Computed values

TlGaSeTe (R3m)
functional: PET-OMAD-S+D3(BJ) (machine-learned potential)
bulk modulus K: 34 GPa

ordered CsEuAs0.5Sb0.5 (P4mm)
functional: SevenNet-0 (machine-learned potential)
remark: doubtful: it relaxed to a cell whose proportions differ from the given one's by over 8%
bulk modulus K: 16 GPa

La2Au6Tl (P-3m1)
functional: DFT-r2SCAN
bulk modulus K: 89 GPa

Na9AsTe3 (Pm-3m)
functional: DFT-PBEsol
bulk modulus K: 21 GPa

CaIn2Pb (P4/mmm)
functional: DFT-r2SCAN
bulk modulus K: 43 GPa

ZrCr2AlC2 (P63/mmc)
functional: PET-OMat-S (machine-learned potential)
bulk modulus K: 144 GPa

ZrSc5AlAs2 (Amm2)
functional: PET-MAD-S 1.6 (machine-learned potential)
bulk modulus K: 78 GPa

TlCuTiSe3 (P21/m)
functional: PET-OMAD-S (machine-learned potential)
bulk modulus K: 39 GPa